First-principles data

BeCuO2 [P4_2/mmc], temperature: 300, mass of: Be, mass: 27.0 / Boltzmann equation in the hybrid HSE06, with Be's mass set to 27 (remark: without scattering by spins) / lattice thermal conductivity along b at 300 K by the Boltzmann equation in HSE06, with one element's mass changed: 70.31 W/(m K) / lattice thermal conductivity along c at 300 K by the Boltzmann equation in HSE06, with one element's mass changed: 38.34 W/(m K)
NiMgO2 [R-3m], temperature: 300, mass of: Mg, mass: 58.7 / Boltzmann equation in the hybrid HSE06, with Mg's mass set to 58.7 (remark: without scattering by spins) / lattice thermal conductivity along b at 300 K by the Boltzmann equation in HSE06, with one element's mass changed: 24.15 W/(m K) / lattice thermal conductivity along c at 300 K by the Boltzmann equation in HSE06, with one element's mass changed: 24.96 W/(m K)